| Crystal | Space group | Functional | Result |
|---|---|---|---|
| h-BN | - | rev-vdW-DF2 | electron effective mass m* 0.52 m₀ |
| SrAl$_{3}$Ga | Cmmm, No. 65 | DFT-PBE | calculated density 3.604 g/cc; mean distance to the closest neighbouring atom 2.781 angstrom; lattice parameter a 6.260 angstrom; b-axis lattice constant 11.18 angstrom; cell length c 6.274 angstrom |